Simulation summary

1. SnGeSi10 [Pmm2, #25], substitutional cobalt impurity at the silicon site (CoSi) (site 7 of 10), 1 in 20: LDA (remark: doubtful: it includes the strain energy of another functional's geometry) ΔE_sub 1.54 eV
2. 6H-zinc(II) sulfide, substitutional germanium impurity at the sulfur site (GeS) (site 1 of 3), 1 in 24: LDA (remark: doubtful: it includes the strain energy of another functional's geometry) ΔE_sub 4.27 eV
3. Sc3Bi2Se [C2/m, #12], substitutional molybdenum impurity at the bismuth site (MoBi) (site 2 of 3), 1 in 12: MACE-MPA-0 (machine-learned potential) ΔE_sub 2.62 eV
4. MgO8Cl2 [P2_1/c, #14], substitutional fluorine impurity at the oxygen site (FO) (site 4 of 4), 1 in 32: HSE06 (remark: doubtful: it includes the strain energy of another functional's geometry) ΔE_sub -0.24 eV
5. LuAlNb2O8 [P1, #1], substitutional tantalum impurity at the niobium site (TaNb) (6-fold site), 1 in 6: N12 (remark: doubtful: it includes the strain energy of another functional's geometry) ΔE_sub -0.50 eV
6. tetragonal zircon bismuth orthovanadate, substitutional calcium impurity at the bismuth site (Ca_Bi), 1 in 6: PBEsol ΔE_sub -2.58 eV
7. Rh4SiP [R-3m], Se substituting for P, 1 in 4: r²SCAN+D3(BJ)-ATM ΔE_sub 1.85 eV
8. SnF3 [Fm-3m, #225], substitutional silicon impurity at the tin site (SiSn) (site 2 of 2), 1 in 8: r2SCAN (remark: doubtful: it includes the strain energy of another functional's geometry) ΔE_sub 1.07 eV
9. AgFeS2O8 [C2/m], Ti substituting for Fe, 1 in 4: r2SCAN (remark: not the ground state; doubtful) ΔE_sub -4.58 eV
10. Zn2AlNO2 [Cmc2_1, #36], substitutional gallium impurity at the aluminum site (GaAl), 1 in 6: MACE-MPA-0+D3(BJ) (machine-learned potential) ΔE_sub 2.22 eV
11. Al8PAs3Sb4 [Pm, #6], substitutional tin impurity at the aluminum site (SnAl) (site 7 of 8), 1 in 16: r2SCAN ΔE_sub 1.54 eV
12. RbKNaSb [P-3m1, #164], substitutional bismuth impurity at the antimony site (BiSb), 1 in 8: AM05 (remark: doubtful: it includes the strain energy of another functional's geometry) ΔE_sub 0.17 eV
13. Ga2AlAs3 [R3, #146], substitutional silicon impurity at the aluminum site (SiAl) (site 1 of 2), 1 in 8: LDA (remark: doubtful: it includes the strain energy of another functional's geometry) ΔE_sub 1.66 eV
14. strontium tetrafluoroberyllate [P2_1/c, #14], substitutional lithium impurity at the beryllium site (LiBe), 1 in 8: HSE06 ΔE_sub 5.63 eV
15. cubic monocalcium silicate perovskite [Pm-3m, #221], substitutional gadolinium impurity at the calcium site (GdCa), 1 in 8: PBEsol ΔE_sub 1.48 eV
16. Sr2In3 [C2/m, #12], substitutional lead impurity at the indium site (PbIn) (site 1 of 3), 1 in 18: MS-PBEl (remark: doubtful: it includes the strain energy of another functional's geometry) ΔE_sub -0.24 eV
17. Ba2La2ZnW2O12 [R-3], Ta substituting for W, 1 in 4: r2SCAN ΔE_sub 0.02 eV
18. NbW2Mo [F-43m, #216], substitutional tantalum impurity at the tungsten site (TaW) (next to 4 Mo and 4 W), 1 in 16: PBEsol ΔE_sub -0.18 eV
19. iron distannide [I4/mcm, #140], substitutional rhodium impurity at the iron site (RhFe), 1 in 8: PET-OMat-S (machine-learned potential) (remark: not the ground state) ΔE_sub -1.01 eV
20. A15 Nb3Ir, substitutional antimony impurity at the niobium site (SbNb), 1 in 24: HSE06 ΔE_sub 0.69 eV
21. delafossite PdCoO2, substitutional scandium impurity at the cobalt site (ScCo), 1 in 7: r2SCAN ΔE_sub -4.95 eV
22. MnIr3Al2 [P-3m1, #164], substitutional mercury impurity at the aluminum site (HgAl), 1 in 12: r²SCAN+rVV10 ΔE_sub 3.99 eV
23. La2Sc2Bi2P [I4/mmm, #139], substitutional arsenic impurity at the bismuth site (AsBi), 1 in 10: PBEsol ΔE_sub -0.19 eV
24. stannite Cu2CdSnSe4 [I-42m], Fe substituting for Sn, 1 in 4: r2SCAN ΔE_sub 0.48 eV